First-principles data

According to MS0, VTiTaO$_{6}$ (space group P4$_{2}$nm) (remark: doubtful: it includes the strain energy of another functional's geometry) has an E$_{form}$ of -3.04 eV/atom.
According to PBEsol, NbAl (space group Pnma) has an E$_{form}$ of -0.25 eV/atom.
At the PBEsol level, Ca$_{2}$ZnAl$_{3}$ (space group R$\bar{3}$m) shows an E$_{form}$ of -0.33 eV/atom.
At the PET-OMat-S (machine-learned potential) level, Be$_{3}$CdZn$_{2}$S$_{6}$ (space group P3m1) shows an E$_{form}$ of -0.82 eV/atom.
At the PBEsol level, ordered NiZr$_{0.5}$Ti$_{0.5}$O$_{3}$ (space group R3) shows an E$_{form}$ of -2.18 eV/atom.
According to LDA, ordered Ti$_{0.5}$Zr$_{0.5}$B$_{2}$ (space group P6/mmm) has an E$_{form}$ of -1.10 eV/atom.
According to N12, CuGePAs (space group R3m) has an E$_{form}$ of 0.02 eV/atom.
According to optB86b-vdW, ordered MgZn$_{0.5}$Cd$_{0.5}$TiO$_{4}$ (space group Imm2) (remark: doubtful: it includes the strain energy of another functional's geometry) has an E$_{form}$ of -2.67 eV/atom.